First-principles data

DFT (r2SCAN) gives AgCu4 (I4/mmm) a length of lattice vector a of 2.671 Å and a unit-cell parameter c of 17.74 Å. WC predicts that a (100)-oriented surface of ordered ScSe0.8S0.2 (I4/m, #87) (8.5-Å-thick slab) has an electronic density of states near the Fermi level (within about 0.2 eV) of 0.664 states/eV per atom. DFT (r2SCAN) predicts that Na2NiO3 (C2/m, #12) has a mean atomic volume of 10 Å3/atom. r2SCAN+D3(BJ)-ATM+SOC gives Sn substituting for In in In2GeSiO7 (Cm) (1 in 6) a substitutional energy of 1.8 eV.